Al₇Ni₅Rh₂ (space group P2/m, No. 10), neutral Rh_Al center (site 4 of 4), relative to the pure elements, supercell of 28 atoms / hybrid DFT (HSE06) (remark: doubtful: it includes the strain energy of another functional's geometry) / defect formation energy: 2.28 eV
Sn₃CuRh₄La₂ (space group P-4m2, No. 115), neutral Snᵢ center, relative to the pure elements, supercell of 30 atoms / BEEF-vdW (remark: doubtful: it includes the strain energy of another functional's geometry) / defect formation energy: 0.75 eV
IrGe₂ (space group Fm-3m, No. 225), neutral Va_Ir center, 24-site supercell, μ_Ge at the Ge-rich limit / DFT (r2SCAN) / defect formation energy: 1.38 eV
Co2Pt (space group I4/mmm), neutral Pt-on-Co antisite, 27-atom cell, Pt-rich / DFT (r2SCAN) (remark: doubtful: it includes the strain energy of another functional's geometry) / defect formation energy: -0.12 eV
Zn₅Cd₃Te₈ (space group R3m, No. 160), neutral Va_Te center (site 1 of 8), relative to the pure elements, supercell of 48 atoms / DFT (r2SCAN) / defect formation energy: 3.30 eV
InTiHf₂N (space group P4/mmm, No. 123), neutral Hf_Ti center, relative to the pure elements, supercell of 30 atoms / TM / defect formation energy: 0.46 eV
Sb₃Se₄ (space group R-3m, No. 166), neutral Va_Se center (3-fold site), 49-site supercell, μ_Se at the Se-rich limit / PET-OMat-S (machine-learned potential) (remark: doubtful: it includes the strain energy of another functional's geometry) / defect formation energy: 1.44 eV
Cu₈AgSe₆ (space group R-3, No. 148), neutral Cuᵢ center, relative to the pure elements, supercell of 30 atoms / r2SCAN+SOC (remark: doubtful: it includes the strain energy of another functional's geometry) / defect formation energy: 0.29 eV
Sn₃Pd₂IrLa₃ (space group P-62m, No. 189), neutral Laᵢ center, relative to the pure elements, supercell of 27 atoms / DFT (r2SCAN) (remark: doubtful: the cell's symmetry or starting geometry may have kept it from a lower structure) / defect formation energy: 5.12 eV
CdAg₃RbC₆N₆ (space group P312, No. 149), neutral Va_C center, relative to the pure elements, supercell of 34 atoms / r2SCAN+D3(BJ) (remark: doubtful: it includes the strain energy of another functional's geometry) / defect formation energy: 3.33 eV
Al₂Ga₄N₅P (space group Cm, No. 8), neutral Va_N center (site 4 of 5), relative to the pure elements, supercell of 36 atoms / DFT (r2SCAN) / defect formation energy: 4.33 eV
Hf6NbC4N3 (space group Cm), neutral C vacancy (site 3 of 4), 42-atom cell, from the pure elements / PET-MAD-S 1.6 (machine-learned potential) / defect formation energy: 1.73 eV
Hg₄Cd₂STe₅ (space group P3m1, No. 156), neutral S_Te center (site 5 of 5), relative to the pure elements, supercell of 36 atoms / DFT (LDA) (remark: doubtful: it includes the strain energy of another functional's geometry) / defect formation energy: 0.23 eV
Cd₄Mg₂SeTe₅ (space group Pmm2, No. 25), neutral Va_Cd center (site 3 of 4), relative to the pure elements, supercell of 24 atoms / DFT (r2SCAN) / defect formation energy: 3.42 eV
CoRhCaP₂ (space group I-4m2, No. 119), neutral Co_Rh center, relative to the pure elements, supercell of 25 atoms / MACE-MPA-0 (machine-learned potential) / defect formation energy: 0.20 eV
TaTl₂KSe₄ (space group I-42m, No. 121), neutral Va_Se center, relative to the pure elements, supercell of 32 atoms / PET-OMAD-S (machine-learned potential) / defect formation energy: 3.65 eV
AlIrBaO₆ (space group P312, No. 149), neutral Arᵢ center, relative to the pure elements, supercell of 54 atoms / PET-OMat-S (machine-learned potential) / defect formation energy: 2.09 eV
Al4AsSb3 (space group I-42m), neutral Sb vacancy (site 2 of 3), 32-atom cell, from the pure elements / hybrid DFT (HSE06) (remark: doubtful: it includes the strain energy of another functional's geometry) / defect formation energy: 3.98 eV
trigonal tellurium, neutral Va_Te center, relative to the pure elements, supercell of 27 atoms / MACE-MPA-0 (machine-learned potential) (remark: doubtful: it relaxed to a cell whose proportions differ from the given one's by over 8%) / defect formation energy: 0.24 eV; vs observed: Te (P3121): vacancy formation energy = 0.8 eV (single crystal, approximate, from quenched-in acceptor concentration attributed to vacancies, quenching)
Pd₈Pt₄Ba (space group C2/m, No. 12), neutral Pt_Pd center (14-fold site), relative to the pure elements, supercell of 26 atoms / PET-OMat-S (machine-learned potential) / defect formation energy: 0.15 eV
AgSr₂GeSi₂ (space group Fmmm, No. 69), neutral Ge_Si center, relative to the pure elements, supercell of 24 atoms / DFT (r2SCAN) / defect formation energy: -0.13 eV
Ga8Te2Se3S3 (space group P1), neutral Ga vacancy (site 5 of 8), 32-atom cell, from the pure elements / vdW-DF-C09 (remark: doubtful: it includes the strain energy of another functional's geometry) / defect formation energy: 2.15 eV
ZnRh₂Ba (space group R3m, No. 160), neutral Va_Zn center, relative to the pure elements, supercell of 32 atoms / DFT (r2SCAN) / defect formation energy: 1.92 eV
ScYMg₁₄ (space group P4/mmm, No. 123), neutral Hᵢ center, relative to the pure elements, supercell of 64 atoms / DFT (r2SCAN) / defect formation energy: -0.15 eV
Co2AuTe4 (space group I41/amd), neutral Te-on-Au antisite, 28-atom cell, from the pure elements / hybrid DFT (HSE06) (remark: doubtful: it includes the strain energy of another functional's geometry) / defect formation energy: 1.90 eV
TaPt9Ga2 (space group P4/mmm), neutral Pt vacancy (site 1 of 4), 24-atom cell, from the pure elements / r2SCAN+SOC (remark: doubtful: it includes the strain energy of another functional's geometry) / defect formation energy: 1.79 eV
Ni₁₂FeMn₃ (space group Cmmm, No. 65), neutral Fe_Mn center (site 2 of 2), relative to the pure elements, supercell of 32 atoms / r2SCAN+rVV10 (remark: doubtful: it includes the strain energy of another functional's geometry) / defect formation energy: 0.30 eV
Al₆Ga₂Ag₃ (space group R-3m, No. 166), neutral Nᵢ center, relative to the pure elements, supercell of 44 atoms / DFT (LDA) (remark: doubtful: it includes the strain energy of another functional's geometry) / defect formation energy: -2.08 eV
ScZn2SbO6 (space group R3), neutral Sb-on-Sc antisite, 40-atom cell, from the pure elements / DFT-PBEsol / defect formation energy: 7.00 eV
Zn₂MgS₃ (space group P31m, No. 157), neutral S_Zn center (site 2 of 2), relative to the pure elements, supercell of 36 atoms / AM05 (remark: doubtful: it includes the strain energy of another functional's geometry) / defect formation energy: 3.76 eV
AgBGeO₄ (space group I-4, No. 82), neutral Va_Ge center, relative to the pure elements, supercell of 28 atoms / SevenNet-l3i5 (machine-learned potential) / defect formation energy: 6.95 eV
Zr6AuSn2 (space group P31m), neutral Zr vacancy (13-fold site), 27-atom cell, from the pure elements / DFT (LDA) (remark: doubtful: it includes the strain energy of another functional's geometry) / defect formation energy: 3.23 eV